crystal & space group & functional & result \\
\hline
Ra3Al2Si2 & Immm & DFT-r2SCAN & ρel-ph (T = 300 K, lowest-resistivity direction) 52.39 μΩ·cm; electrical resistivity anisotropy ratio (max/min) 24.99; electrical resistivity due to phonon scattering at 77 K, calculated with Ziman's formula and the r2SCAN functional 19.01 μΩ·cm; r2SCAN phonon-limited TCR at 300 K 0.358 % per K; τ_Drude (300 K, r2SCAN) 10.2 fs; ħω_p (r²SCAN) 2.13 eV \\
cubic Pd3InH & Pm-3m & DFT-PBEsol & ρel-ph (T = 300 K, lowest-resistivity direction) 13.65 μΩ·cm; electrical resistivity anisotropy ratio (max/min) 1.00; ρph(77 K) from Ziman's resistivity formula 2.21 μΩ·cm; relative temperature coefficient of the electron-phonon resistivity, d(ln ρ)/dT, at 300 K 0.406 % per K; Drude scattering time τ at 300 K 38.4 fs; plasma frequency (PBEsol) 3.05 eV \\
cubic Li3Au & Fm-3m & DFT-PBEsol & ρel-ph (T = 300 K, lowest-resistivity direction) 23.09 μΩ·cm; electrical resistivity anisotropy ratio (max/min) 1.00; ρph(77 K) from Ziman's resistivity formula 4.53 μΩ·cm; relative temperature coefficient of the electron-phonon resistivity, d(ln ρ)/dT, at 300 K 0.36 % per K; Drude scattering time τ at 300 K 6.0 fs; plasma frequency (PBEsol) 5.94 eV \\
LiNiGa2 & Fm-3m & DFT-PBEsol & ρel-ph (T = 300 K, lowest-resistivity direction) 7.15 μΩ·cm; electrical resistivity anisotropy ratio (max/min) 1.00; ρph(77 K) from Ziman's resistivity formula 1.12 μΩ·cm; relative temperature coefficient of the electron-phonon resistivity, d(ln ρ)/dT, at 300 K 0.37 % per K; Drude scattering time τ at 300 K 13.5 fs; plasma frequency (PBEsol) 7.12 eV \\
orthorhombic Cs2PtHgCd & Immm & DFT-r2SCAN & ρel-ph (T = 300 K, lowest-resistivity direction) 17.24 μΩ·cm; electrical resistivity anisotropy ratio (max/min) 3.98; electrical resistivity due to phonon scattering at 77 K, calculated with Ziman's formula and the r2SCAN functional 5.48 μΩ·cm; r2SCAN phonon-limited TCR at 300 K 0.34 % per K; τ_Drude (300 K, r2SCAN) 12.2 fs; ħω_p (r²SCAN) 4.17 eV \\
hexagonal Pt2HfAl & P6_3/mmc & DFT-PBEsol & ρel-ph (T = 300 K, lowest-resistivity direction) 17.16 μΩ·cm; electrical resistivity anisotropy ratio (max/min) 2.33; ρph(77 K) from Ziman's resistivity formula 3.50 μΩ·cm; relative temperature coefficient of the electron-phonon resistivity, d(ln ρ)/dT, at 300 K 0.36 % per K; Drude scattering time τ at 300 K 12.1 fs; plasma frequency (PBEsol) 4.36 eV \\
tetragonal WSi2 & I4/mmm & DFT-PBEsol & ρel-ph (T = 300 K, lowest-resistivity direction) 8.39 μΩ·cm; electrical resistivity anisotropy ratio (max/min) 1.48; ρ(300 K) for 8 nm × 8 nm wire 20.8 μΩ·cm \\
MoGeSi & P4/nmm & DFT-PBEsol & ρel-ph (T = 300 K, lowest-resistivity direction) 15.06 μΩ·cm; electrical resistivity anisotropy ratio (max/min) 1.38; ρph(77 K) from Ziman's resistivity formula 1.67 μΩ·cm; relative temperature coefficient of the electron-phonon resistivity, d(ln ρ)/dT, at 300 K 0.41 % per K; Drude scattering time τ at 300 K 48.9 fs; plasma frequency (PBEsol) 2.33 eV \\
tetragonal LuCu2Si2 & I4/mmm & DFT-PBEsol & ρel-ph (T = 300 K, lowest-resistivity direction) 9.24 μΩ·cm; electrical resistivity anisotropy ratio (max/min) 1.09; ρ(300 K) for 8 nm × 8 nm wire 30.8 μΩ·cm \\
CsTi2As2H & P4/mmm & DFT-PBEsol & ρel-ph (T = 300 K, lowest-resistivity direction) 33.62 μΩ·cm; electrical resistivity anisotropy ratio (max/min) 4.25; ρph(77 K) from Ziman's resistivity formula 5.92 μΩ·cm; relative temperature coefficient of the electron-phonon resistivity, d(ln ρ)/dT, at 300 K 0.38 % per K; Drude scattering time τ at 300 K 11.2 fs; plasma frequency (PBEsol) 3.11 eV \\
tetragonal CeRuPN & P4/nmm & DFT-r2SCAN & ρel-ph (T = 300 K, lowest-resistivity direction) 25.04 μΩ·cm \\
TiTc2Si6 & I4/mmm & DFT-r2SCAN & ρel-ph (T = 300 K, lowest-resistivity direction) 54.28 μΩ·cm; electrical resistivity anisotropy ratio (max/min) 1.05; electrical resistivity due to phonon scattering at 77 K, calculated with Ziman's formula and the r2SCAN functional 6.26 μΩ·cm; r2SCAN phonon-limited TCR at 300 K 0.396 % per K; τ_Drude (300 K, r2SCAN) 5.9 fs; ħω_p (r²SCAN) 3.84 eV \\
ZrIn2 & I41/amd & DFT-r2SCAN & ρel-ph (T = 300 K, lowest-resistivity direction) 21.88 μΩ·cm; electrical resistivity anisotropy ratio (max/min) 1.32; electrical resistivity due to phonon scattering at 77 K, calculated with Ziman's formula and the r2SCAN functional 4.17 μΩ·cm; r2SCAN phonon-limited TCR at 300 K 0.354 % per K; τ_Drude (300 K, r2SCAN) 16.6 fs; ħω_p (r²SCAN) 3.52 eV \\
cubic Ca2IrH6 & Fm-3m & DFT-PBEsol & ρel-ph (T = 300 K, lowest-resistivity direction) 22.00 μΩ·cm; electrical resistivity anisotropy ratio (max/min) 1.00; ρph(77 K) from Ziman's resistivity formula 2.74 μΩ·cm; relative temperature coefficient of the electron-phonon resistivity, d(ln ρ)/dT, at 300 K 0.47 % per K; Drude scattering time τ at 300 K 26.0 fs; plasma frequency (PBEsol) 2.93 eV \\
orthorhombic Sr2Pd2Cd & Immm & DFT-r2SCAN & ρel-ph (T = 300 K, lowest-resistivity direction) 8.71 μΩ·cm; electrical resistivity anisotropy ratio (max/min) 1.85; electrical resistivity due to phonon scattering at 77 K, calculated with Ziman's formula and the r2SCAN functional 2.43 μΩ·cm; r2SCAN phonon-limited TCR at 300 K 0.344 % per K; τ_Drude (300 K, r2SCAN) 19.1 fs; ħω_p (r²SCAN) 4.69 eV \\
rhombohedral PtAlO2 & R-3m & DFT-PBEsol & ρel-ph (T = 300 K, lowest-resistivity direction) 3.06 μΩ·cm; electrical resistivity anisotropy ratio (max/min) 138.30; ρph(77 K) from Ziman's resistivity formula 0.79 μΩ·cm; relative temperature coefficient of the electron-phonon resistivity, d(ln ρ)/dT, at 300 K 0.36 % per K; Drude scattering time τ at 300 K 46.3 fs; plasma frequency (PBEsol) 4.81 eV \\
trigonal Zr2NH & P3m1 & DFT-PBEsol & ρel-ph (T = 300 K, lowest-resistivity direction) 15.70 μΩ·cm; electrical resistivity anisotropy ratio (max/min) 1.28; ρph(77 K) from Ziman's resistivity formula 1.69 μΩ·cm; relative temperature coefficient of the electron-phonon resistivity, d(ln ρ)/dT, at 300 K 0.429 % per K; Drude scattering time τ at 300 K 21.8 fs; plasma frequency (PBEsol) 3.49 eV \\
trigonal La2CF & P-3m1 & DFT-PBEsol & ρel-ph (T = 300 K, lowest-resistivity direction) 106.53 μΩ·cm; electrical resistivity anisotropy ratio (max/min) 5.02; ρph(77 K) from Ziman's resistivity formula 20.30 μΩ·cm; relative temperature coefficient of the electron-phonon resistivity, d(ln ρ)/dT, at 300 K 0.38 % per K; Drude scattering time τ at 300 K 7.8 fs; plasma frequency (PBEsol) 2.08 eV \\
antifluorite diberyllium boride & - & DFT-PBEsol & ρel-ph (T = 300 K, lowest-resistivity direction) 4.77 μΩ·cm; electrical resistivity anisotropy ratio (max/min) 1.00; ρph(77 K) from Ziman's resistivity formula 0.07 μΩ·cm; relative temperature coefficient of the electron-phonon resistivity, d(ln ρ)/dT, at 300 K 0.61 % per K; Drude scattering time τ at 300 K 12.8 fs; plasma frequency (PBEsol) 8.96 eV \\
cubic Y3InN & Pm-3m & DFT-PBEsol & ρel-ph (T = 300 K, lowest-resistivity direction) 22.59 μΩ·cm; electrical resistivity anisotropy ratio (max/min) 1.00; ρ(300 K) for 8 nm × 8 nm wire 48.0 μΩ·cm \\
cubic CaRhH3 & Pm-3m & DFT-PBEsol & ρel-ph (T = 300 K, lowest-resistivity direction) 2.19 μΩ·cm; electrical resistivity anisotropy ratio (max/min) 1.00; ρph(77 K) from Ziman's resistivity formula 0.16 μΩ·cm; relative temperature coefficient of the electron-phonon resistivity, d(ln ρ)/dT, at 300 K 0.671 % per K; Drude scattering time τ at 300 K 59.0 fs; plasma frequency (PBEsol) 6.15 eV \\
tetragonal ZrTl & P4/mmm & DFT-r2SCAN & ρel-ph (T = 300 K, lowest-resistivity direction) 11.56 μΩ·cm; electrical resistivity anisotropy ratio (max/min) 2.57; electrical resistivity due to phonon scattering at 77 K, calculated with Ziman's formula and the r2SCAN functional 2.63 μΩ·cm; r2SCAN phonon-limited TCR at 300 K 0.35 % per K; τ_Drude (300 K, r2SCAN) 11.6 fs; ħω_p (r²SCAN) 5.40 eV \\
trigonal CaAl2Si2 & P-3m1 & DFT-PBEsol & ρel-ph (T = 300 K, lowest-resistivity direction) 31.39 μΩ·cm; electrical resistivity anisotropy ratio (max/min) 1.90; ρph(77 K) from Ziman's resistivity formula 4.48 μΩ·cm; relative temperature coefficient of the electron-phonon resistivity, d(ln ρ)/dT, at 300 K 0.39 % per K; Drude scattering time τ at 300 K 22.8 fs; plasma frequency (PBEsol) 2.40 eV \\
hexagonal RaNi2Ge & P6_3/mmc & DFT-r2SCAN & ρel-ph (T = 300 K, lowest-resistivity direction) 16.60 μΩ·cm; electrical resistivity anisotropy ratio (max/min) 11.56; electrical resistivity due to phonon scattering at 77 K, calculated with Ziman's formula and the r2SCAN functional 4.59 μΩ·cm; r2SCAN phonon-limited TCR at 300 K 0.35 % per K; τ_Drude (300 K, r2SCAN) 8.7 fs; ħω_p (r²SCAN) 4.85 eV \\
Sc2InH2 & I4/mmm & DFT-PBEsol & ρel-ph (T = 300 K, lowest-resistivity direction) 15.68 μΩ·cm; electrical resistivity anisotropy ratio (max/min) 3.48; ρph(77 K) from Ziman's resistivity formula 3.41 μΩ·cm; relative temperature coefficient of the electron-phonon resistivity, d(ln ρ)/dT, at 300 K 0.376 % per K; Drude scattering time τ at 300 K 18.5 fs; plasma frequency (PBEsol) 3.59 eV \\
trigonal Sc2PBr2 & P-3m1 & DFT-r2SCAN & ρel-ph (T = 300 K, lowest-resistivity direction) 18.63 μΩ·cm \\
Ta2AlC MAX phase & - & DFT-PBEsol & ρel-ph (T = 300 K, lowest-resistivity direction) 9.56 μΩ·cm; electrical resistivity anisotropy ratio (max/min) 5.08; ρph(77 K) from Ziman's resistivity formula 1.70 μΩ·cm; relative temperature coefficient of the electron-phonon resistivity, d(ln ρ)/dT, at 300 K 0.41 % per K; Drude scattering time τ at 300 K 15.3 fs; plasma frequency (PBEsol) 4.95 eV \\
Hf2CBi & P63/mmc & DFT-PBEsol & ρel-ph (T = 300 K, lowest-resistivity direction) 11.80 μΩ·cm; electrical resistivity anisotropy ratio (max/min) 3.00; ρph(77 K) from Ziman's resistivity formula 2.85 μΩ·cm; relative temperature coefficient of the electron-phonon resistivity, d(ln ρ)/dT, at 300 K 0.37 % per K; Drude scattering time τ at 300 K 9.7 fs; plasma frequency (PBEsol) 5.77 eV \\
tetragonal YRh2B2 & I4/mmm & DFT-PBEsol & ρel-ph (T = 300 K, lowest-resistivity direction) 16.51 μΩ·cm; electrical resistivity anisotropy ratio (max/min) 1.26; ρ(300 K) for 8 nm × 8 nm wire 28.3 μΩ·cm \\
ScAg4 & I4/m & DFT-r2SCAN & ρel-ph (T = 300 K, lowest-resistivity direction) 9.52 μΩ·cm \\
tetragonal ZrZnAl2 & P4/mmm & DFT-PBEsol & ρel-ph (T = 300 K, lowest-resistivity direction) 5.67 μΩ·cm; electrical resistivity anisotropy ratio (max/min) 1.20; ρph(77 K) from Ziman's resistivity formula 0.66 μΩ·cm; relative temperature coefficient of the electron-phonon resistivity, d(ln ρ)/dT, at 300 K 0.39 % per K; Drude scattering time τ at 300 K 25.1 fs; plasma frequency (PBEsol) 5.53 eV \\
SrPt5 & P6/mmm & DFT-PBEsol & ρel-ph (T = 300 K, lowest-resistivity direction) 11.81 μΩ·cm; electrical resistivity anisotropy ratio (max/min) 1.62; ρph(77 K) from Ziman's resistivity formula 3.22 μΩ·cm; relative temperature coefficient of the electron-phonon resistivity, d(ln ρ)/dT, at 300 K 0.35 % per K; Drude scattering time τ at 300 K 13.3 fs; plasma frequency (PBEsol) 4.82 eV \\